First-principles data

free-standing (101) slab of tetragonal (P42/nmc) Hf₀.₅Zr₀.₅O₂ with 5 cation layers, cations ordered in alternating Hf and Zr planes, 2 H₂O added to each face of the 45 Å² surface cell, Miller indices for a 3.6 × 3.6 × 5.2 Å cell | r2SCAN+rVV10 (remark: not checked against measurements; it may have no barrier to the lower form; sensitive to the arrangement of H; only metastable; the k-mesh can miss a band edge) | higher of the two faces' vacuum levels minus the valence band edge energy 6.89 eV | ionization energy of the surface with the lower vacuum level 6.47 eV | χ (face with higher E_vac) 2.30 eV | electron affinity of the surface with the lower vacuum level 1.88 eV | calculated band gap (counting any surface states) 4.59 eV
substrate-free HfO₂ film with a thickness of 12 cation layers, cut parallel to the (101) plane of the polar Pca21 crystal, polarization along the c axis, (1×2) surface cell, 1 O²⁻ added to the positive side and 1 removed from the negative side per 73 Å² | r2SCAN+rVV10 (remark: not checked against measurements; the k-mesh can miss a band edge) | ionisation energy EI on the P+ side 6.84 eV | ionisation energy I of the surface with negative bound charge 6.01 eV | electron affinity E_vac − EC on the side with positive bound polarization charge 2.87 eV | Eea (negatively polarised face) 2.04 eV | calculated band gap (counting any surface states) 3.97 eV
free-standing β-Ga₂O₃ (001) slab (C2/m phase) with 6 cation layers, indexed on a 12.2 × 3.0 × 5.8 Å cell, 2×1 cell, with 1 × (O added as a peroxide) on each face per 37 Å² cell | one-shot HSE06 on r2SCAN+rVV10 orbitals and geometries (remark: this method missed its lab check; the k-mesh can miss a band edge) | ionisation energy I from bulk Ev (mean of top and bottom faces) 8.75 eV
a free-standing (101) film of 12 cation layers cut from polar orthorhombic (Pca21) ZrO2, polar axis c, with 1 × (OH⁻ added on the positive face and H⁺ added on the negative face) per 37 Å² cell | one-shot HSE06 on r2SCAN+rVV10 orbitals and geometries (remark: this method missed its lab check; sensitive to the arrangement of H; the k-mesh can miss a band edge) | ionisation potential from the bulk valence band maximum at the positively polarised face 6.97 eV | bulk-referenced ionization potential of the negatively polarized surface 6.76 eV
free-standing (110) film of 3 cation layers cut from zinc blende (F-43m) AlN, indices defined for lattice constants 4.4, 4.4, 4.4 Å, nothing adsorbed | one-shot HSE06 on r2SCAN+rVV10 orbitals and geometries (remark: this method missed its lab check; the k-mesh can miss a band edge) | ionisation energy I from bulk Ev (mean of top and bottom faces) 6.86 eV
substrate-free film of 6 cation layers cut parallel to (101̄0) from a wurtzite-type ZnO crystal (P63mc), 1 adsorbed H₂O per face in a 2×1 cell (34 Å²) | one-shot HSE06 on r2SCAN+rVV10 orbitals and geometries (remark: this method missed its lab check; sensitive to the arrangement of H; the k-mesh can miss a band edge) | ionisation energy I from bulk Ev (mean of top and bottom faces) 6.96 eV
a free-standing (101) film of 4 cation layers cut from rutile (P42/mnm) SnO2, bare | r2SCAN+rVV10 (remark: the same calculation in HSE06 missed its lab check; the k-mesh can miss a band edge) | ionisation energy I from bulk Ev (mean of top and bottom faces) 7.89 eV
(110) slab in vacuum with 10 cation layers cleaved from bulk rock-salt MgO (space group Fm-3m), 2 adsorbed HCl per face in a 2×2 cell (50 Å²) | r2SCAN+rVV10 (remark: not checked against measurements; sensitive to the arrangement of H; the k-mesh can miss a band edge) | IP (average of both sides) 7.41 eV | mean of the top- and bottom-surface EAs 3.05 eV | calculated band gap (counting any surface states) 4.36 eV